Computed values

Calculations on the gas-phase ion-pair dissociation e⁻ + SiF2(NCO) → SiF(NCO)⁺ + F⁻ + e⁻ with PBE0-D3(BJ)//ωB97X-D3(BJ) (remark: not checked against measurements) yield a thermochemical onset at 0 K of 11.10 eV.